Relaxed structures from a DFT study of an extra Br atom in amorphous Ta2N

They can include metastable forms, forms that only their symmetry keeps from distorting, and reference structures, such as a clean host or a free molecule. Many lattices were held, and may come from another functional. Learned potentials proposed many of the starting structures, and made any amorphous part.

A cell of the glass with one added Br atom (1 Br, 36 N and 72 Ta atoms), relaxed in r2SCAN:
109
Lattice="11.782 -0.0307 0.1631 -0.0304 11.4613 0.0412 0.1618 0.0413 11.2557" pbc="T T T"
N 3.688 1.299 0.079
Ta 4.794 3.19 0.151
Ta 1.905 2.321 0.316
Ta 5.48 0.293 0.441
Ta 10.697 2.196 0.359
Ta 1.937 6.994 0.419
Ta 3.455 9.371 0.601
Ta 0.364 4.581 0.672
Ta 6.383 8.996 0.815
Ta 9.276 9.443 0.94
Ta 7.601 2.502 1.026
N 6.237 6.636 0.964
Ta 10.894 7.226 1.368
Ta 0.653 11.255 1.601
N 5.647 2.041 1.669
Ta 3.046 4.725 1.691
Ta 9.474 4.698 1.889
Ta 9.155 0.522 2.233
Ta 3.329 0.788 2.229
Ta 4.459 7.274 2.167
N 6.291 10.576 2.19
N 11.059 1.341 2.3
N 2.833 2.766 2.284
Ta 7.803 7.026 2.296
N 2.476 10.363 2.438
N 2.495 6.579 2.503
N 9.597 8.225 2.636
Ta 5.769 5.012 2.668
N 11.218 4.104 2.819
Ta 1.726 8.513 2.813
Ta 0.843 2.699 2.888
Ta 0.608 5.823 3.212
Ta 6.173 0.922 3.304
Ta 4.598 9.879 3.305
Ta 7.733 9.788 3.5
Ta 10.917 9.488 3.606
N 8.811 5.221 3.761
Ta 7.622 3.437 4.013
N 9.465 10.87 4.114
Ta 3.611 3.186 4.173
Ta 11.12 0.792 4.323
N 5.627 3.356 4.263
Ta 9.96 6.92 4.325
N 7.905 7.751 4.399
Ta 1.598 10.676 4.432
Ta 3.172 6.26 4.464
Ta 5.832 7.678 4.589
Ta 10.282 3.905 4.764
Ta 3.962 0.578 5.051
N 0.072 2.564 5.105
Ta 8.483 0.952 5.152
N 11.42 5.755 5.332
N 10.463 8.583 5.492
Ta 7.882 5.835 5.552
Ta 1.16 4.337 5.746
N 3.299 4.59 5.782
Ta 5.441 4.946 5.791
Ta 0.67 7.763 5.765
N 4.45 7.048 5.986
Ta 3.448 9.02 5.955
Ta 6.206 10.47 6.04
Ta 1.509 1.438 6.133
Ta 5.943 1.969 6.124
Ta 8.44 8.451 6.427
N 8.318 10.553 6.439
N 2.542 10.984 6.384
Ta 10.487 10.466 6.491
Ta 8.12 3.424 6.932
Ta 10.678 2.187 7.118
Ta 3.683 3.209 7.35
Ta 10.529 5.53 7.291
Ta 3.087 6.138 7.346
N 2.039 8.116 7.412
N 11.821 0.316 7.457
Ta 5.788 7.665 7.551
N 4.804 9.523 7.706
Ta 1.214 10.103 7.749
Ta 4.074 0.023 7.777
N 6.173 0.355 7.867
Ta 8.284 0.539 7.875
N 7.674 8.2 8.306
Ta 8.078 6.131 8.454
Br 2.16 1.801 8.694
Ta 5.556 4.95 8.669
Ta 0.454 4.129 8.832
Ta 0.717 7.176 8.812
N 7.379 4.051 8.977
Ta 6.227 2.118 9.139
Ta 3.283 8.681 9.17
N 11.096 2.404 9.259
Ta 9.471 8.827 9.255
Ta 11.156 0.323 9.401
N 4.439 3.345 9.351
Ta 9.08 2.912 9.472
Ta 6.163 10.274 9.512
Ta 2.918 4.895 9.899
N 0.931 5.724 10.259
Ta 10.127 5.806 10.275
N 5.187 8.621 10.33
Ta 2.625 11.316 10.316
N 10.882 7.682 10.392
Ta 8.528 0.228 10.623
N 7.947 9.583 10.62
N 10.372 10.317 10.6
Ta 4.88 6.629 10.731
Ta 0.477 9.282 10.717
N 0.65 0.879 10.958
Ta 7.325 5.01 11.028
N 9.231 3.938 11.296

A cell of the glass with one added Br atom (1 Br, 36 N and 72 Ta atoms), relaxed in r2SCAN:
109
Lattice="11.782 -0.0307 0.1631 -0.0304 11.4613 0.0412 0.1618 0.0413 11.2557" pbc="T T T"
N 3.735 1.354 0.071
Ta 1.913 2.371 0.217
Ta 4.815 3.233 0.194
Ta 10.654 2.255 0.394
Ta 1.892 6.97 0.398
Ta 5.623 0.355 0.504
N 8.833 6.378 0.648
Ta 3.349 9.468 0.552
Ta 0.329 4.586 0.674
N 6.089 6.663 0.944
Ta 6.156 9.007 0.928
Ta 9.135 9.591 0.866
Ta 7.594 2.598 1.013
Ta 10.826 7.261 1.323
Ta 0.665 11.325 1.483
N 5.639 2.123 1.719
Ta 3.019 4.734 1.706
Ta 9.431 4.716 1.919
Ta 9.127 0.552 2.174
Ta 3.318 0.834 2.177
Ta 7.695 7.141 2.192
Ta 4.355 7.278 2.194
N 11.051 1.348 2.262
N 2.834 2.791 2.294
N 6.217 10.608 2.302
N 2.455 10.402 2.365
N 2.412 6.586 2.52
N 9.498 8.315 2.542
Ta 5.705 5.04 2.676
Ta 1.656 8.537 2.718
Ta 0.847 2.706 2.844
N 11.182 4.099 2.812
Ta 0.54 5.852 3.179
Ta 4.529 9.884 3.336
Ta 6.101 0.962 3.362
Ta 10.871 9.497 3.532
Ta 7.692 9.82 3.527
N 8.763 5.2 3.803
Ta 7.564 3.45 4.062
N 9.422 10.915 4.068
Ta 3.555 3.181 4.236
Ta 11.095 0.782 4.256
N 5.57 3.319 4.256
Ta 9.879 6.946 4.257
N 7.838 7.736 4.326
Ta 1.562 10.628 4.351
Ta 3.098 6.167 4.468
Ta 5.756 7.648 4.547
Ta 10.253 3.91 4.768
Ta 3.9 0.563 5.02
N 0.072 2.553 4.971
Ta 8.454 0.968 5.145
N 11.35 5.799 5.297
N 10.407 8.613 5.401
Ta 7.811 5.838 5.579
Ta 1.059 4.359 5.731
Ta 5.329 4.852 5.819
Ta 0.582 7.77 5.785
N 3.204 4.481 5.917
N 4.365 6.955 5.93
Ta 3.406 8.993 5.918
Ta 6.205 10.445 6.043
Ta 1.429 1.274 6.088
Ta 5.887 1.922 6.185
Ta 8.421 8.454 6.306
N 2.464 10.895 6.3
N 8.338 10.534 6.502
Ta 10.515 10.505 6.485
Ta 8.105 3.389 6.934
Ta 10.782 2.212 7.044
N 1.223 2.9 7.33
Ta 10.522 5.504 7.273
Ta 3.145 6.062 7.403
Ta 5.722 7.559 7.376
N 2.081 8.065 7.368
N 11.845 0.368 7.523
Ta 3.391 2.999 7.596
N 4.823 9.477 7.63
Ta 3.978 0.044 7.673
N 6.125 0.412 7.832
Ta 8.263 0.599 7.829
Ta 1.147 10.035 7.791
Ta 8.092 5.981 8.348
Ta 5.531 4.914 8.689
Ta 0.81 7.085 8.747
Ta 0.475 4.014 8.815
Ta 10.373 8.746 8.772
Br 7.779 8.522 8.938
N 7.412 4.053 9.011
Ta 3.307 8.739 9.118
Ta 6.237 2.164 9.174
Ta 11.213 0.276 9.446
Ta 9.303 2.991 9.371
N 4.422 3.295 9.386
Ta 5.866 10.421 9.47
Ta 2.882 4.793 9.939
N 0.891 5.647 10.236
Ta 2.731 11.481 10.16
Ta 10.218 5.726 10.331
N 11.005 7.65 10.41
N 5.049 8.711 10.409
N 10.129 10.235 10.363
Ta 8.568 0.48 10.615
Ta 4.804 6.646 10.694
N 0.685 1.054 10.776
Ta 0.592 9.238 10.771
Ta 7.416 5.181 11.022
N 7.313 10.396 11.084
N 9.207 3.918 11.287

A cell of the glass after its guest was taken out (36 N and 72 Ta atoms), relaxed in r2SCAN:
108
Lattice="11.782 -0.0307 0.1631 -0.0304 11.4613 0.0412 0.1618 0.0413 11.2557" pbc="T T T"
Ta 1.927 2.369 0.233
Ta 4.818 3.201 0.179
Ta 5.626 0.299 0.44
Ta 10.657 2.254 0.382
Ta 1.9 6.983 0.394
Ta 3.384 9.457 0.543
Ta 0.325 4.595 0.676
N 8.831 6.353 0.705
Ta 6.175 8.956 0.895
Ta 9.116 9.537 0.869
Ta 7.555 2.566 1
N 6.106 6.643 0.968
Ta 10.813 7.248 1.332
Ta 0.682 11.334 1.482
N 5.577 2.015 1.704
Ta 3.025 4.737 1.715
Ta 9.436 4.662 1.895
Ta 9.131 0.528 2.13
Ta 3.39 0.85 2.161
N 11.047 1.348 2.248
Ta 4.358 7.277 2.192
N 2.842 2.792 2.297
Ta 7.696 7.073 2.262
N 6.229 10.567 2.267
N 2.489 10.428 2.351
N 2.423 6.594 2.53
N 9.484 8.295 2.576
Ta 5.705 5.048 2.714
Ta 1.685 8.554 2.723
N 11.191 4.108 2.824
Ta 0.857 2.712 2.856
Ta 0.545 5.864 3.186
Ta 6.126 0.915 3.348
Ta 4.545 9.865 3.345
Ta 10.893 9.488 3.533
Ta 7.708 9.802 3.517
N 8.745 5.235 3.747
Ta 7.562 3.445 4.041
N 9.432 10.912 4.008
Ta 11.09 0.782 4.241
Ta 3.563 3.19 4.245
N 5.572 3.345 4.278
Ta 9.879 6.966 4.305
Ta 1.581 10.653 4.335
N 7.84 7.758 4.427
Ta 3.104 6.188 4.493
Ta 5.753 7.65 4.577
Ta 10.239 3.931 4.758
Ta 3.918 0.564 5.031
Ta 8.448 0.958 5.096
N 11.831 2.527 5.134
N 11.352 5.819 5.302
N 10.408 8.629 5.431
Ta 7.823 5.834 5.56
Ta 1.042 4.37 5.726
Ta 0.576 7.794 5.791
N 3.192 4.491 5.905
Ta 5.327 4.907 5.861
Ta 3.394 8.987 5.922
N 4.396 6.981 5.998
Ta 1.429 1.287 6.092
Ta 6.174 10.416 6.107
Ta 5.896 1.938 6.171
N 2.461 10.903 6.312
Ta 8.366 8.508 6.435
N 8.336 10.577 6.355
Ta 10.508 10.513 6.502
Ta 8.092 3.41 6.939
Ta 10.776 2.237 7.044
N 1.217 2.917 7.327
Ta 10.512 5.538 7.274
Ta 3.096 6.06 7.411
N 2.052 8.088 7.388
N 11.832 0.392 7.515
Ta 5.755 7.626 7.465
Ta 3.385 3.02 7.596
N 4.738 9.487 7.633
Ta 3.972 0.061 7.694
N 6.124 0.4 7.809
Ta 8.271 0.561 7.813
Ta 1.126 10.065 7.792
Ta 8.093 6.13 8.322
Ta 5.553 4.9 8.683
Ta 0.485 4.055 8.807
Ta 0.774 7.11 8.764
Ta 10.26 8.775 8.809
N 7.437 4.09 8.994
Ta 3.273 8.738 9.129
Ta 6.264 2.136 9.162
Ta 11.221 0.291 9.446
Ta 9.282 2.975 9.364
N 4.429 3.298 9.377
Ta 5.975 10.331 9.413
Ta 2.894 4.804 9.953
N 0.906 5.667 10.249
Ta 2.666 11.46 10.155
Ta 10.176 5.764 10.315
N 5.107 8.676 10.316
N 10.968 7.648 10.4
N 10.165 10.215 10.389
Ta 8.582 0.423 10.587
Ta 4.841 6.651 10.689
N 0.692 1.068 10.777
Ta 0.528 9.243 10.828
Ta 7.423 5.169 11.01
N 7.395 10.256 11.003
N 3.895 1.363 11.275
N 9.19 3.894 11.271

A cell of the glass after its guest was taken out (36 N and 72 Ta atoms), relaxed in r2SCAN:
108
Lattice="11.782 -0.0307 0.1631 -0.0304 11.4613 0.0412 0.1618 0.0413 11.2557" pbc="T T T"
Ta 4.79 3.232 0.187
Ta 1.887 2.426 0.254
Ta 5.488 0.337 0.37
Ta 10.622 2.259 0.418
Ta 1.928 7.035 0.379
Ta 3.416 9.47 0.497
Ta 0.309 4.627 0.686
N 8.813 6.324 0.749
Ta 6.338 9.094 0.76
Ta 9.262 9.445 0.882
Ta 7.518 2.5 0.992
N 6.135 6.697 0.957
Ta 10.852 7.22 1.313
Ta 0.655 11.322 1.499
N 5.52 1.981 1.684
Ta 3.03 4.787 1.714
Ta 9.425 4.612 1.884
Ta 9.106 0.506 2.172
Ta 3.382 0.891 2.188
Ta 4.416 7.334 2.186
N 6.268 10.621 2.177
N 11.029 1.339 2.265
N 2.846 2.839 2.293
Ta 7.675 7.06 2.292
N 2.483 10.459 2.334
N 2.469 6.63 2.525
N 9.529 8.23 2.602
Ta 5.712 5.062 2.748
Ta 1.722 8.577 2.719
N 11.199 4.135 2.832
Ta 0.855 2.727 2.857
Ta 0.571 5.897 3.188
Ta 6.155 0.936 3.329
Ta 4.573 9.916 3.272
Ta 10.927 9.459 3.546
Ta 7.689 9.79 3.491
N 8.741 5.249 3.72
Ta 7.568 3.435 4.034
N 9.453 10.851 4.03
Ta 3.562 3.223 4.244
Ta 11.096 0.782 4.252
N 5.574 3.337 4.289
Ta 9.887 6.965 4.331
Ta 1.604 10.675 4.333
N 7.845 7.776 4.441
Ta 3.122 6.2 4.496
Ta 5.756 7.683 4.604
Ta 10.24 3.948 4.758
Ta 3.922 0.594 5.036
Ta 8.458 0.936 5.095
N 11.833 2.532 5.127
N 11.371 5.82 5.301
Ta 7.817 5.84 5.542
N 10.428 8.611 5.479
Ta 1.044 4.368 5.73
Ta 0.617 7.809 5.752
N 3.195 4.5 5.917
Ta 5.33 4.909 5.878
Ta 3.41 9.006 5.92
N 4.388 6.996 6.008
Ta 1.429 1.289 6.116
Ta 6.18 10.42 6.13
Ta 5.915 1.953 6.172
N 8.322 10.584 6.326
N 2.504 10.938 6.314
Ta 10.489 10.517 6.427
Ta 8.389 8.504 6.476
Ta 8.081 3.401 6.941
Ta 10.747 2.231 7.032
N 1.2 2.922 7.344
Ta 10.496 5.551 7.264
Ta 3.053 6.088 7.411
N 2.005 8.123 7.39
N 11.781 0.34 7.503
Ta 5.749 7.628 7.482
Ta 3.381 3.049 7.609
Ta 4.011 0.043 7.721
N 4.748 9.504 7.679
N 6.161 0.36 7.807
Ta 8.314 0.532 7.846
Ta 1.204 10.158 7.772
Ta 8.082 6.112 8.341
Ta 5.555 4.886 8.707
Ta 0.472 4.078 8.811
Ta 0.695 7.158 8.787
N 7.418 4.043 9.008
Ta 6.209 2.074 9.133
Ta 3.258 8.71 9.13
Ta 9.488 8.784 9.223
Ta 9.24 2.898 9.387
N 4.417 3.314 9.398
Ta 6.177 10.263 9.407
Ta 11.218 0.411 9.455
Ta 2.856 4.864 9.942
Ta 2.622 0.04 10.089
N 0.865 5.724 10.263
Ta 10.108 5.783 10.303
N 5.15 8.686 10.3
N 10.866 7.688 10.355
N 7.968 9.425 10.516
Ta 8.539 0.2 10.591
N 10.374 10.366 10.554
Ta 4.866 6.681 10.689
Ta 0.491 9.289 10.719
N 0.689 1.093 10.806
Ta 7.398 5.138 11.033
N 3.801 1.398 11.263
N 9.154 3.849 11.274

A cell of the glass after its guest was taken out (36 N and 72 Ta atoms), relaxed in r2SCAN:
108
Lattice="11.5272 -0.1312 -0.1711 -0.134 11.6302 0.1434 -0.1839 0.1497 11.1985" pbc="T T T"
N 4.249 2.067 0.051
N 0.556 0.249 0.193
Ta 10.592 3.981 0.163
Ta 1.85 1.97 0.279
Ta 11.132 6.868 0.277
Ta 6.875 7.721 0.316
N 8.534 3.665 0.554
Ta 4.43 6.34 0.567
N 5.143 4.421 0.766
N 9.008 7.497 0.809
Ta 2.221 8.356 0.771
Ta 1.819 4.972 0.93
Ta 5.796 1.013 1.015
Ta 4.765 9.937 1.004
Ta 10.651 1.226 1.154
N 0.167 8.837 1.205
N 2.729 10.334 1.556
Ta 8.714 5.58 1.681
Ta 3.816 3.221 1.818
N 4.048 7.936 1.883
Ta 8.362 11.348 1.911
Ta 0.661 10.722 2.038
Ta 8.161 2.559 2.33
N 10.433 3.188 2.345
Ta 8.408 8.569 2.6
Ta 5.984 4.793 2.719
Ta 3.145 0.39 2.783
N 7.032 0.875 2.813
N 2.243 4.289 2.907
Ta 3.27 6.178 3.013
Ta 0.896 2.628 3.06
Ta 0.184 5.246 3.139
Ta 0.524 7.963 3.145
Ta 5.877 7.743 3.186
Ta 3.232 9.135 3.388
Ta 6.123 10.572 3.362
N 8.002 4.474 3.493
N 11.207 9.86 3.454
Ta 5.423 1.906 3.684
Ta 10.533 0.165 4.026
N 8.519 10.504 4.033
Ta 9.742 3.498 4.452
Ta 8.157 6.38 4.484
N 3.713 1.356 4.692
Ta 3.198 3.69 4.686
N 11.346 1.991 4.827
Ta 10.011 8.976 4.867
Ta 7.71 0.789 5.022
Ta 1.226 10.083 5.064
Ta 2.215 6.824 5.228
Ta 6.771 3.665 5.325
Ta 4.982 5.856 5.314
Ta 4.26 10.951 5.265
Ta 1.739 1.199 5.38
N 6.251 7.517 5.352
N 0.442 8.124 5.361
Ta 10.831 6.207 5.505
N 3.017 9.129 5.689
Ta 7.291 9.295 5.702
N 8.451 2.657 6.064
N 4.713 4.021 6.262
Ta 0.506 3.86 6.404
Ta 4.572 1.864 6.555
N 2.477 2.887 6.56
N 9.277 9.738 6.603
Ta 10.137 1.623 6.692
Ta 4.623 8.328 6.741
N 1.072 5.951 6.838
Ta 7.171 6.509 7.083
Ta 11.203 10.631 7.119
Ta 9.022 4.482 7.354
Ta 1.53 8.148 7.38
Ta 2.874 4.857 7.455
Ta 5.77 11.005 7.513
Ta 9.43 7.921 7.578
Ta 2.647 10.812 7.612
Ta 7.308 1.827 7.806
N 0.126 2.425 8.11
Ta 5.735 4.015 8.143
Ta 8.566 10.929 8.067
N 3.35 7.345 8.234
Ta 2.178 1.743 8.316
Ta 11.248 5.974 8.38
N 9.149 1.382 8.693
Ta 6.842 8.804 8.829
N 7.083 5.341 8.935
N 1.091 11.417 8.874
Ta 5.109 6.495 9.083
N 10.29 10.402 9.238
N 9.815 4.505 9.255
Ta 11.038 0.8 9.361
Ta 4.614 1.188 9.486
Ta 0.752 3.828 9.491
Ta 3.856 9.077 9.522
Ta 0.454 9.206 9.527
N 6.65 2.77 9.605
N 10.284 7.688 9.593
Ta 8.48 6.533 9.835
Ta 2.181 6.635 9.846
Ta 3.614 4.051 10.22
Ta 6.667 11.136 10.407
Ta 8.283 1.961 10.604
N 0.38 5.626 10.556
N 5.661 9.376 10.596
Ta 2.222 11.215 10.696
Ta 9.14 9.489 10.764
Ta 6.616 4.551 10.899
N 8.745 11.555 11.14

A cell of the glass with one added Br atom (1 Br, 36 N and 72 Ta atoms), relaxed in r2SCAN:
109
Lattice="11.5272 -0.1312 -0.1711 -0.134 11.6302 0.1434 -0.1839 0.1497 11.1985" pbc="T T T"
N 4.269 2.112 0.033
N 0.575 0.091 0.171
Ta 11.06 6.874 0.187
Ta 1.826 1.928 0.327
Ta 6.746 7.879 0.407
Ta 10.679 3.908 0.544
Ta 4.395 6.305 0.556
N 8.523 3.738 0.675
N 5.173 4.416 0.782
N 8.955 7.623 0.759
Ta 2.216 8.321 0.754
Ta 1.816 5.049 0.936
Ta 5.793 1.07 1.023
Ta 4.713 10.054 0.952
Ta 10.705 1.153 1.168
N 0.196 8.785 1.186
N 2.704 10.335 1.539
Ta 8.6 5.7 1.64
Ta 3.807 3.25 1.805
N 4.086 7.956 1.811
Ta 8.325 11.374 1.908
Ta 0.672 10.688 2.047
Ta 8.14 2.583 2.37
N 10.485 3.169 2.445
Ta 8.406 8.642 2.595
Ta 5.965 4.815 2.736
Ta 3.171 0.389 2.756
N 7.012 0.883 2.809
N 2.253 4.3 2.894
Ta 3.262 6.199 3.013
Ta 0.944 2.572 3.084
Ta 0.538 7.917 3.116
Ta 0.23 5.214 3.186
Ta 5.872 7.756 3.206
Ta 3.264 9.147 3.328
Ta 6.098 10.577 3.327
N 11.203 9.833 3.436
N 8.006 4.515 3.459
Ta 5.416 1.931 3.677
Ta 10.525 0.154 4.003
N 8.514 10.512 4.033
Ta 9.754 3.459 4.437
Ta 8.158 6.421 4.481
N 3.722 1.349 4.688
Ta 3.214 3.696 4.674
Ta 10.021 8.973 4.846
N 11.364 1.981 4.852
Ta 7.699 0.792 4.97
Ta 1.244 10.096 5.029
Ta 2.327 6.95 5.239
Ta 4.258 10.95 5.249
Ta 6.799 3.686 5.318
Ta 4.975 5.862 5.333
N 6.248 7.527 5.344
N 0.484 8.158 5.322
Ta 1.76 1.195 5.392
Ta 10.92 6.249 5.411
N 3.048 9.11 5.605
Ta 7.291 9.309 5.675
N 8.426 2.563 6.044
N 4.712 4.022 6.241
Ta 0.488 3.861 6.409
N 2.476 2.885 6.537
Ta 4.588 1.879 6.562
N 9.276 9.723 6.585
Ta 10.122 1.599 6.685
N 1.138 5.959 6.74
Ta 9.084 4.702 6.791
Ta 4.642 8.366 6.757
Ta 7.098 6.559 7.128
Ta 11.196 10.606 7.075
Ta 2.844 4.837 7.433
Ta 1.463 8.182 7.367
Ta 9.414 7.885 7.517
Ta 5.763 11.07 7.515
Ta 2.646 10.834 7.615
Ta 7.322 1.881 7.798
Ta 8.55 10.943 8.02
N 0.154 2.387 8.055
Ta 5.705 4.086 8.128
N 3.255 7.398 8.218
Ta 2.196 1.75 8.309
Ta -0.198 6.125 8.453
N 9.142 1.345 8.662
Ta 6.791 8.888 8.817
N 1.05 11.418 8.831
N 6.867 5.582 8.994
Ta 4.949 6.539 9.096
Br 9.406 4.267 9.232
N 10.239 10.38 9.214
Ta 11.067 0.75 9.352
Ta 4.56 1.163 9.507
N 6.75 2.942 9.532
Ta 0.73 3.784 9.49
N 10.215 7.575 9.48
Ta 3.777 9.089 9.523
Ta 0.379 9.189 9.521
Ta 2.095 6.616 9.815
Ta 8.235 6.835 9.905
Ta 3.583 4.046 10.199
Ta 6.668 11.198 10.407
N 5.588 9.463 10.544
N 11.145 2.425 10.623
N 0.244 5.534 10.558
Ta 8.177 2.046 10.653
Ta 2.194 11.185 10.666
Ta 9.068 9.631 10.785
Ta 6.605 4.649 10.876
N 8.918 0.058 11.008

A cell of the glass with one added Br atom (1 Br, 36 N and 72 Ta atoms), relaxed in r2SCAN:
109
Lattice="11.5952 0.0112 0.1437 0.0127 11.5735 0.2392 0.1393 0.2396 11.2834" pbc="T T T"
Ta 4.655 2.873 0.229
N 1.607 6.532 0.283
Ta 6.441 5.393 0.444
Ta 11.208 7.31 0.457
Ta 3.736 10.197 0.479
Ta 0.802 10.28 0.569
Ta 6.435 9.826 0.677
N 6.386 1.777 0.837
Ta 9.386 9.715 0.875
Ta 3.443 5.592 0.963
N 9.327 7.544 1.182
Br 9.199 0.879 1.312
Ta 2.462 1.193 1.314
Ta 1.034 3.802 1.467
N 10.841 5.069 1.526
N 5.119 4.364 1.671
Ta 7.434 7.728 1.909
Ta 1.91 7.798 1.864
Ta 8.669 5.331 1.979
Ta 5.021 0.685 2.207
Ta 4.55 7.926 2.213
Ta 10.012 3.039 2.424
N 7.973 9.743 2.449
Ta 6.717 2.981 2.617
Ta 11.61 0.623 2.878
Ta 3.732 3.365 2.948
Ta 11.533 9.173 3.149
Ta 2.824 10.388 3.143
Ta 5.83 5.607 3.304
Ta 10.968 5.938 3.435
Ta 6.081 9.893 3.457
N 6.391 7.603 3.648
N 8.313 2.15 3.688
N 0.966 7.411 3.738
Ta 2.149 5.577 3.775
N 9.932 7.905 3.862
N 4.235 9.068 4.134
N 5.392 3.828 4.235
Ta 9.092 9.812 4.182
Ta 6.993 0.575 4.319
Ta 2.44 1.298 4.316
Ta 0.343 3.362 4.643
N 2.498 3.497 4.615
Ta 8.656 4.068 4.642
Ta 8.299 6.944 4.749
Ta 9.734 1.282 4.867
Ta 2.396 8.323 5.003
N 0.368 5.434 5.103
N 2.513 10.61 5.274
Ta 0.489 10.785 5.265
Ta 5.29 7.707 5.358
Ta 5.438 2.339 5.558
Ta 11.158 7.76 5.588
Ta 4.151 5.142 5.654
N 8.504 11.297 5.746
Ta 4.561 10.956 5.762
N 3.718 1.286 5.987
N 10.285 2.963 5.972
Ta 7.155 9.714 6.328
N 7.272 2.959 6.513
Ta 10.238 5.265 6.521
Ta 2.637 3.058 6.687
Ta 6.872 5.111 6.658
Ta 1.541 5.787 6.797
N 5.106 9.155 6.935
Ta 11.611 1.406 7.144
N 5.178 6.342 7.12
Ta 7.295 0.651 7.304
Ta 9.827 10.645 7.261
Ta 9.142 7.91 7.514
Ta 0.989 8.904 7.496
N 9.479 1.01 7.722
Ta 9.043 3.043 7.75
Ta 3.596 7.673 7.755
N 0.291 10.901 7.752
Ta 4.16 1.085 8.013
N 1.878 1.708 8.106
Ta 6.505 7.727 8.081
N 2.782 9.516 8.434
Ta 6.218 2.99 8.454
Ta 0.416 3.628 8.481
N 1.558 7.116 8.471
N 10.15 4.648 8.655
Ta 11.085 6.622 8.845
Ta 4.838 10.124 8.816
Ta 8.144 5.317 9.045
Ta 1.9 11.274 9.129
Ta 5.017 5.45 9.15
Ta 7.824 9.931 9.297
Ta 9.315 0.754 9.747
N 4.67 2.042 9.732
Ta 10.834 9.498 9.668
N 3.698 6.954 9.827
Ta 2.612 2.644 9.909
Ta 1.958 5.572 9.867
N 6.42 4.231 10.17
Ta 6.261 0.791 10.325
Ta 2.35 8.499 10.264
N 3.588 4.474 10.448
Ta 8.688 7.562 10.486
N 0.851 3.697 10.633
Ta 5.457 7.876 10.632
N 1.893 0.779 10.715
Ta 10.551 4.683 10.88
N 10.878 11.232 10.923
N 8.029 11.133 11
Ta 8.012 3.112 11.079
N 8.571 5.298 11.12
Ta 11.573 1.755 11.298

A cell of the glass with one added Br atom (1 Br, 36 N and 72 Ta atoms), relaxed in r2SCAN:
109
Lattice="11.5952 0.0112 0.1437 0.0127 11.5735 0.2392 0.1393 0.2396 11.2834" pbc="T T T"
Ta 4.706 2.864 0.237
N 1.568 6.438 0.307
Ta 6.478 5.423 0.465
Ta 11.204 7.292 0.498
Ta 3.68 10.311 0.51
Ta 0.808 10.293 0.619
Ta 6.403 9.879 0.719
N 6.504 1.79 0.912
Ta 3.495 5.668 0.867
Ta 9.474 9.756 0.925
N 9.332 7.573 1.252
Ta 2.355 1.27 1.416
Ta 1.06 4.007 1.405
N 10.821 5.142 1.472
N 5.074 4.403 1.634
Ta 8.039 0.481 1.721
Ta 8.671 5.363 1.945
Ta 1.837 7.739 1.923
Ta 7.424 7.766 1.921
Ta 4.995 0.745 2.234
Ta 4.444 8.093 2.225
Ta 9.948 2.937 2.28
N 7.977 9.86 2.406
Ta 6.72 3.073 2.636
Ta 11.453 0.44 2.796
Ta 3.697 3.38 2.938
Ta 5.544 5.738 3.2
Ta 11.488 9.133 3.155
Ta 2.73 10.389 3.183
N 8.318 2.05 3.405
Ta 11.087 5.949 3.391
Ta 6.129 9.931 3.53
N 6.315 7.627 3.623
Ta 2.153 5.568 3.833
N 0.894 7.398 3.889
N 9.835 7.983 3.941
N 5.407 3.921 4.202
N 4.235 9.157 4.186
Ta 9.12 10.068 4.169
Ta 7.011 0.649 4.396
Ta 2.528 1.225 4.404
Ta 0.48 3.165 4.377
Br 8.65 4.912 4.565
Ta 9.714 1.356 4.731
N 2.595 3.469 4.661
N 0.405 5.151 5.015
Ta 8.054 7.531 5.027
Ta 2.357 8.308 5.037
N 2.468 10.613 5.346
Ta 0.44 10.777 5.308
Ta 5.25 7.738 5.415
Ta 5.472 2.475 5.607
Ta 4.227 5.148 5.701
Ta 11.026 7.946 5.658
Ta 4.55 10.98 5.787
N 8.492 11.411 5.838
N 10.51 2.81 5.918
N 3.792 1.331 6.038
Ta 7.167 9.797 6.424
Ta 10.377 5.294 6.532
N 7.278 2.936 6.637
Ta 2.667 3.081 6.716
Ta 6.918 5.126 6.713
Ta 1.55 5.806 6.758
N 5.103 9.178 6.998
Ta 11.671 1.452 7.112
N 5.213 6.357 7.173
Ta 9.827 10.73 7.315
Ta 7.298 0.713 7.389
Ta 1.015 8.947 7.537
Ta 9.136 3.08 7.719
Ta 9.159 7.996 7.652
N 9.537 1.077 7.783
Ta 3.602 7.681 7.835
N 0.3 10.935 7.815
Ta 4.192 1.113 8.056
Ta 6.526 7.764 8.13
N 1.919 1.72 8.152
N 1.58 7.116 8.444
Ta 6.277 3.013 8.544
Ta 0.438 3.676 8.456
N 2.778 9.526 8.526
N 10.188 4.713 8.643
Ta 11.135 6.676 8.861
Ta 4.843 10.152 8.887
Ta 8.187 5.355 9.049
Ta 5.048 5.483 9.194
Ta 1.917 11.305 9.184
Ta 7.846 10.009 9.428
Ta 10.846 9.572 9.714
Ta 9.33 0.838 9.808
N 4.686 2.078 9.753
Ta 1.994 5.566 9.834
N 3.701 6.958 9.933
Ta 2.593 2.614 10.007
N 6.441 4.269 10.216
Ta 6.284 0.808 10.314
Ta 2.37 8.502 10.367
N 3.611 4.454 10.454
Ta 8.711 7.603 10.546
N 0.811 3.655 10.594
Ta 5.476 7.922 10.665
N 1.924 0.749 10.801
Ta 10.577 4.724 10.854
N 10.893 11.323 10.962
Ta 8.125 3.146 11.09
N 8.6 5.35 11.116
N 8.108 11.282 11.236
Ta 11.443 1.731 11.43
